Simulation summary

silver aluminum telluride in Amm2, no. 38 by DFT-r2SCAN → length of lattice vector a 8.912 Å, b lattice parameter 8.848 Å, cell length c 12.64 Å, crystal density 5.197 g/cm³, ⟨d_NN⟩ 2.649 Å
LaPd in Pnma by DFT-PBEsol (remark: doubtful) → length of lattice vector a 7.356 Å